We ran DFT (PBEsol) on Al on the Sn site (Al_Sn) (6-fold site) in PdNiAu2Sn4 in No. 10 (substituted fraction x = 1/16) and found that its energy of substitution is -0.13 eV.
We ran HSE06 hybrid DFT on ZrTeSe in No. 8 and found that its density of states N(E) averaged over approximately EF ± 0.4 eV is 0.229 states/eV per atom and its mixing energy relative to ZrTe2 and ZrSe2 in the C2/m structure is 30.99 meV per atom.
When a neutral Pd vacancy defect (Vac_Pd) (next to 12 Pd) in Pd7Al in No. 225 (supercell of 32 atoms, under aluminum-rich conditions) is calculated with r2SCAN meta-GGA, the formation energy E_f is 0.99 eV.
We ran r2SCAN meta-GGA on a 2D sheet of VSnS2Se2 in No. 6 (1L) (remark: doubtful: it includes the strain energy of another functional's geometry) and found that its formation energy per atom is -0.60 eV atom⁻¹.
When Te on the As site (Te_As) in Bi4As2S3 in No. 164 (substituted fraction x = 1/8) is calculated with rVV10, the energy of substitution is -0.02 eV.
When the (10-10) surface of InSbSe2 in R-3m (12.0 Å film) is calculated with DFT (PBEsol), the mean nearest-neighbor separation is 2.777 Å, the geometric slab thickness excluding atomic radii is 11.30 Å and the smallest interatomic separation is 2.602 Å.
When Ta2Co3Al3 in No. 115 is calculated with PBEsol+DMFT, the largest paramagnetic-state d-shell local moment at long times is 0.489 μB and the max. instantaneous d moment is 1.514 μB.
When Zr5Ag in No. 123 is calculated with HSE06 hybrid DFT (remark: doubtful: it includes the strain energy of another functional's geometry), the formation energy per atom is 0.00 eV atom⁻¹.
When a 2D sheet of boron monoselenide (BSe) in No. 164 (2-layer) is calculated with rVV10, the cleavage energy Ecl is 0.36 J/m^2.
We ran DFT (PBEsol) on a (1 1 0) slab of antifluorite lithium sulfide in No. 225 (film thickness 4.0 Å) and found that its calculated Eg^dir is 3.459 eV.
When Fe2Co2Ni in No. 107 is calculated with r2SCAN meta-GGA, the density of states N(E) averaged over approximately EF ± 0.2 eV is 0.811 states/eV per atom, the spin polarisation near the Fermi level is -68.94 % and the highest spin magnetic moment among all atomic sites is 2.906 μB.
We ran r2SCAN meta-GGA on Pb on the Sn site (Pb_Sn) in Ag2HgSnSTe3 in No. 8 (substituted fraction x = 1/4) and found that its a-axis lattice constant is 8.840 Å, its b is 9.038 Å, its lattice parameter c is 7.689 Å, its average distance from the dopant site to its 4 nearest neighbors is 2.819 Å and its relative change in volume per atom is 0.664 %.
We ran HSE06 hybrid DFT on the (10-10) surface of Y3CuGa2Al3 in P-62m (12.0 Å film) and found that its calculated band gap Eg is 0.00 eV.
When TiCo in No. 221 is calculated with r2SCAN meta-GGA, the density of states N(E) averaged over approximately EF ± 0.4 eV is 0.647 states/eV per atom, the spin polarisation near the Fermi level is 63.14 % and the highest spin magnetic moment among all atomic sites is 1.285 μB.
When Au on the Zn site (Au_Zn) (5-fold site) in CaPdZn2Ge in No. 5 (substituted fraction x = 1/10) is calculated with r2SCAN meta-GGA (remark: doubtful: the cells may differ in a second way, such as a distortion that only some of them made, so their differences needn't come from the stated change), the a-axis lattice constant is 6.012 Å, the b is 10.29 Å, the lattice parameter c is 4.262 Å, the average distance from the dopant site to its 5 nearest neighbors is 2.693 Å and the relative change in volume per atom is 0.958 %.
We ran HSE06 hybrid DFT on a neutral Ga vacancy (3-fold site) in SrGa6 in P4/mmm (28-atom cell, Ga-rich) (remark: doubtful: it includes the strain energy of another functional's geometry) and found that its formation energy E_f is 1.08 eV.